DFT results

monoclinic Ca4Ni4Ga (C2/m) by WC -> density of electronic states g(E) within roughly 0.2 eV on either side of the Fermi level 0.552 states/eV per atom
monoclinic Ta2V4FeIr (Pm), +1% uniaxial deformation along [010], cell otherwise fixed by optPBE-vdW -> density of electronic states g(E) within roughly 0.2 eV on either side of the Fermi level 0.725 states/eV per atom
tetragonal Zr2Sn (I4/mcm) by OFR2 -> density of electronic states g(E) within roughly 0.2 eV on either side of the Fermi level 0.471 states/eV per atom
rhombohedral KRhF6 (R-3), (10-10)-plane biaxial strain: +2% by DFT (PBEsol) -> density of electronic states g(E) within roughly 0.2 eV on either side of the Fermi level 0.842 states/eV per atom, DOS spin polarization near EF -99.98 %, largest local magnetic moment (spin contribution) 1.164 Bohr magnetons, E_strain 0.159 meV atom⁻¹, average in-plane stress (tensile positive) 0.614 GPa
trigonal Hf2TaS5Te (P3m1), (0001)-plane biaxial strain: +1.6% by DFT-LDA -> density of electronic states g(E) within roughly 0.2 eV on either side of the Fermi level 0.398 states/eV per atom
CrB-type NbB (Cmcm), (010)-plane biaxial strain: +3% by r2SCAN-L -> density of electronic states g(E) within roughly 0.2 eV on either side of the Fermi level 0.240 states/eV per atom, ⟨vF⟩ 5.249 10⁵ m/s, E_strain 36.05 meV atom⁻¹, average in-plane stress (tensile positive) 16.41 GPa
monoclinic TiMoFe2As4 (Pm) by HISS -> density of electronic states g(E) within roughly 0.2 eV on either side of the Fermi level 0.165 states/eV per atom, DOS spin polarization near EF 35.96 %, largest local magnetic moment (spin contribution) 3.246 Bohr magnetons
tetragonal FeCo4AgGa2 (P4/mmm), lattice fixed to that of FeRh4AgGa2 by r2SCAN meta-GGA -> density of electronic states g(E) within roughly 0.2 eV on either side of the Fermi level 0.648 states/eV per atom, DOS spin polarization near EF -47.33 %, largest local magnetic moment (spin contribution) 3.059 Bohr magnetons
rhombohedral IrPd2AgO6 (R3), lattice fixed to that of IrNi2AgO6 by r2SCAN meta-GGA -> density of electronic states g(E) within roughly 0.2 eV on either side of the Fermi level 0.498 states/eV per atom
tetragonal Ag2Al3 (I4/mmm) by HSE06 hybrid DFT -> density of electronic states g(E) within roughly 0.2 eV on either side of the Fermi level 0.227 states/eV per atom
trigonal W2N (P-31m) by DFT (PBEsol) -> density of electronic states g(E) within roughly 0.2 eV on either side of the Fermi level 0.536 states/eV per atom, modulus of rigidity (Hill average) 139.9 GPa, VRH Young's modulus 371.5 GPa, c11 525.8 GPa, c12 214.4 GPa, c13 323.0 GPa; vs measured: W2N (fcc, Fm-3m): Young's modulus 295 GPa (film, 298 K, nanoindentation)
monoclinic Hf3Zr2N4 (C2/m) by r2SCAN meta-GGA -> density of electronic states g(E) within roughly 0.2 eV on either side of the Fermi level 0.343 states/eV per atom
orthorhombic Au2Ag3NiIn2 (Amm2), lattice fixed to that of Au2Cu3NiIn2 by DFT-LDA -> density of electronic states g(E) within roughly 0.2 eV on either side of the Fermi level 0.335 states/eV per atom
orthorhombic Nb2WCo4Ag (Pmmm), -1.5% [100] uniaxial strain by r2SCAN meta-GGA -> density of electronic states g(E) within roughly 0.2 eV on either side of the Fermi level 0.854 states/eV per atom, E_strain 1.560 meV atom⁻¹, uniaxial tensile stress (negative in compression) -2.302 GPa
hexagonal RhGa2Al6 (P-62m) by r2SCAN+rVV10 -> density of electronic states g(E) within roughly 0.2 eV on either side of the Fermi level 0.245 states/eV per atom
cubic YbPt (Pm-3m) by DFT (PBEsol) -> density of electronic states g(E) within roughly 0.2 eV on either side of the Fermi level 0.220 states/eV per atom, ⟨vF⟩ 2.936 10⁵ m/s
hexagonal SrPdP (P63/mmc) by TM -> density of electronic states g(E) within roughly 0.2 eV on either side of the Fermi level 0.570 states/eV per atom
ZrNbSe2Te2 (P-3m1) by DFT-LDA -> density of electronic states g(E) within roughly 0.2 eV on either side of the Fermi level 0.677 states/eV per atom
tetragonal MgZnSiAl2 (I4mm), +3% [110] uniaxial strain by LDA (VWN) -> density of electronic states g(E) within roughly 0.2 eV on either side of the Fermi level 0.333 states/eV per atom
hexagonal CuZn2Ge (P63/mmc) by r2SCAN meta-GGA -> density of electronic states g(E) within roughly 0.2 eV on either side of the Fermi level 0.318 states/eV per atom
tetragonal BaSr2Ca3 (P4/mmm), (100)-plane biaxial strain: +2% by r2SCAN meta-GGA -> density of electronic states g(E) within roughly 0.2 eV on either side of the Fermi level 1.503 states/eV per atom, E_strain 0.277 meV atom⁻¹, average in-plane stress (tensile positive) 0.043 GPa
In3LaAs2 (P-3m1) by DFT-LDA -> density of electronic states g(E) within roughly 0.2 eV on either side of the Fermi level 0.510 states/eV per atom
monoclinic Ta2MoGe2Si4 (C2), P = 6 GPa by rVV10 -> density of electronic states g(E) within roughly 0.2 eV on either side of the Fermi level 0.324 states/eV per atom
tetragonal PbCd4S5 (I4/mmm), lattice fixed to that of PbCd4Se5 by EV93 -> density of electronic states g(E) within roughly 0.2 eV on either side of the Fermi level 0.040 states/eV per atom